Computed values

LaPd8Ga4 (space group I4/mmm) / r²SCAN / ε2^inter(0.5 eV): 98 / ε2^inter(0.75 eV): 50 / ε2^inter(1 eV): 30 / ε2^inter(1.25 eV): 26 / ε2^inter(1.5 eV): 23 / ε2^inter(2 eV): 18
WRu2Be (space group Fm-3m) / r²SCAN / ε2^inter(3 eV): 41 / ε2^inter(5 eV): 11
tetragonal Mg₂Pt₉Bi (space group P4/mmm, tetragonal) / r²SCAN / ε2^inter(3 eV): 19 / ε2^inter(5 eV): 6.3
cubic Ti₃RhAl₂C (space group Fd3̄m, cubic) / r²SCAN / ε2^inter(0.5 eV): 112 / ε2^inter(0.75 eV): 53 / ε2^inter(1 eV): 35 / ε2^inter(1.25 eV): 27 / ε2^inter(1.5 eV): 20 / ε2^inter(2 eV): 16
hexagonal Na₃Pd₃Cd₂ (space group P6̄2m, hexagonal) / r²SCAN / ε2^inter(3 eV): 6.3 / ε2^inter(5 eV): 2.6
tetragonal PdGaAl₄ (space group I4₁/amd, tetragonal) / r²SCAN / ε2^inter(3 eV): 27 / ε2^inter(5 eV): 5.6
NbCoRuZn (space group F-43m) / r²SCAN / ε2^inter(0.5 eV): 46 / ε2^inter(0.75 eV): 40 / ε2^inter(1 eV): 37 / ε2^inter(1.25 eV): 31 / ε2^inter(1.5 eV): 28 / ε2^inter(2 eV): 30
BaPt3Al2 (space group P6/mmm) / r²SCAN / ε2^inter(3 eV): 5.3 / ε2^inter(5 eV): 6.0
tetragonal Pd₃Zn (space group I4/mmm, tetragonal) / r²SCAN / ε2^inter(3 eV): 11 / ε2^inter(5 eV): 5.3
monoclinic ScSnTe₃ (space group P2₁/m, monoclinic) / r2SCAN+rVV10 / ε2^inter(3 eV): 11 / ε2^inter(5 eV): 9.3
trigonal La₂Pd₆B (space group P3̄m1, trigonal) / r²SCAN / ε2^inter(3 eV): 16 / ε2^inter(5 eV): 10
monoclinic La₄SnPTe₂ (space group P2/m, monoclinic) / r2SCAN+rVV10 / ε2^inter(0.5 eV): 1.9 / ε2^inter(0.75 eV): 2.1 / ε2^inter(1 eV): 4.7 / ε2^inter(1.25 eV): 8.0 / ε2^inter(1.5 eV): 8.3 / ε2^inter(2 eV): 6.1
rhombohedral Bi₆VO₁₂ (space group R3̄, rhombohedral) / r²SCAN / ε2^inter(0.5 eV): 3.5 / ε2^inter(0.75 eV): 3.6 / ε2^inter(1 eV): 2.4 / ε2^inter(1.25 eV): 1.4 / ε2^inter(1.5 eV): 1.5 / ε2^inter(2 eV): 6.6
Ca2MgIr3Si4 (space group P-4m2) / r²SCAN / ε2^inter(3 eV): 8.1 / ε2^inter(5 eV): 5.7
tetragonal Ti₂MoFe₅B₂ (space group P4/mbm, tetragonal) / r²SCAN / ε2^inter(0.5 eV): 4.3 / ε2^inter(0.75 eV): 11 / ε2^inter(1 eV): 26 / ε2^inter(1.25 eV): 45 / ε2^inter(1.5 eV): 42 / ε2^inter(2 eV): 44
LaNi2B2C (space group I4/mmm) / r²SCAN / ε2^inter(0.5 eV): 18 / ε2^inter(0.75 eV): 8.8 / ε2^inter(1 eV): 11 / ε2^inter(1.25 eV): 14 / ε2^inter(1.5 eV): 17 / ε2^inter(2 eV): 23